Calculated properties

amorphous InGaZnO4 of low density (5.24 g/cm³), O atom (neighbours Ga at 1.82 Å (which has 4 O), Ga at 1.85 Å (4 O), Ga at 2.01 Å (4 O); 2.6 Å from the defect) at interstitial H (charge -1; as H on metal; nearest metals Ga at 1.6 Å, In at 2.7 Å, Ga at 2.7 Å, Ga at 2.9 Å and Zn at 2.9 Å) by r2SCAN ΔSCF (remark: not checked against measurements; a learned potential made the glass; usually not the lowest form at this charge; without the cell's charged background, about 0.2 eV higher per unit of positive charge) => core-level O 1s binding-energy shift (relative to its element's mean in the defect-free film) 0.31 eV
gaseous ZnMe2(PMe3), name: dimethyl(trimethylphosphine)zinc by binary-encounter-Bethe (BEB) theory on Hartree-Fock orbitals with an ωB97M-V threshold (remark: not checked against measurements) => peak total electron-impact ionization cross section 21.4 Å², electron energy at the peak of the ionization cross section 72 eV
PtSi(011) surface step from PtCl2(CO)2* + SiCl3* to PtCl(CO)2* + SiCl4* (terminating layer Si, crystal axes b < a < c) by harmonic transition-state theory on optB88-vdW//rev-vdW-DF2 (remark: the same calculation in rev-vdW-DF2 missed its lab check on barriers; a pose with a barely broken bond is lower; further bonds break past the saddle) => log10 of the forward rate constant in s⁻¹ (200 °C, per site at unit coverages) 7.1, log10 of the forward rate constant in s⁻¹ (300 °C, per site at unit coverages) 8.0, log10 of the forward rate constant in s⁻¹ (400 °C, per site at unit coverages) 8.7
amorphous SiO2 surface at a coverage of 4.1 OH per nm², C atom (in C2H6NSn; bonded to 3 H and N; one of 2 alike) of the adsorbed product of the step O-H* + (O)2Sn(NMe2)2* → (O)3Sn(NMe2)* + HNMe2 (earlier: Sn(NMe2)4 binds at O-H and loses NMe2 as HNMe2, then the grafted group loses NMe2 as HNMe2 to another O-H), coverage 0.69 × 10¹⁴ cm⁻² by PBEsol ΔSCF on r2SCAN+rVV10 geometries (remark: not checked against measurements; one small patch, and a learned potential made the glass; the surface is metastable, as it has a lower form; the product may have lower forms) => core-level C 1s binding-energy shift (relative to C bonded to 3 H and N in gaseous Sn(NMe2)4) 0.33 eV
the gas-phase addition MoOF4 + SiH2Cl2 → Mo(SiH2ClO)ClF4 by PBE0-D3(BJ)//ωB97X-D3(BJ) (remark: not checked against measurements) => activation enthalpy at 298 K (from separated reactants, singlet path) 106.1 kJ/mol
elementary step Ti(CH3)Cl3* + AlI2* → Ti(CH3)Cl2* + AlClI2* on the Al-terminated (110) surface of γ-TiAl by harmonic transition-state theory on RPBE//rev-vdW-DF2 (remark: may include the slab's own magnetism) => log10 of the forward rate constant in s⁻¹ (200 °C, per site at unit coverages) 7.4, log10 of the forward rate constant in s⁻¹ (300 °C, per site at unit coverages) 8.3, log10 of the forward rate constant in s⁻¹ (400 °C, per site at unit coverages) 9.0, log10 of the backward rate constant in s⁻¹ (300 °C, per site at unit coverages) 10.4
OH/H2O-terminated GaN(0001) (3:1 ratio, one ligand on every top Ga), etch step *Ga + *OH + HCl(g) → *Ga-Cl + H2O(g) (HCl turning OH into H2O), 1.05 nm^2 surface supercell by transition-state theory on rev-vdW-DF2//r2SCAN+rVV10 (remark: not checked against measurements; a higher saddle may lie on the way; other bonds change too; the polar slab has an unscreened field; the products lie above the transition state; the saddle covers only a later part of the step; the saddle may be that of another motion; the surface is metastable, as it has a lower form) => log10 of the rate of crossing the barrier in s⁻¹ (from the gas at 1 Torr, per free site, 250 °C) 4.8, log10 of the rate of crossing the barrier in s⁻¹ (from the gas at 1 Torr, per free site, 600 °C) 3.2, log10 of the rate constant of crossing the barrier in s⁻¹ (from the start of the path, 25 °C) 10.4, log10 of the rate constant of crossing the barrier in s⁻¹ (from the start of the path, 250 °C) 11.2, log10 of the rate constant of crossing the barrier in s⁻¹ (from the start of the path, 600 °C) 11.7
C2H4* + O* → CH2CH* + OH* step on the (0001) surface of Ru by harmonic transition-state theory on RPBE//rev-vdW-DF2 => log10 of the forward rate constant in s⁻¹ (200 °C, per site at unit coverages) -0.6, log10 of the forward rate constant in s⁻¹ (300 °C, per site at unit coverages) 1.9, log10 of the forward rate constant in s⁻¹ (400 °C, per site at unit coverages) 3.6, log10 of the backward rate constant in s⁻¹ (300 °C, per site at unit coverages) 4.5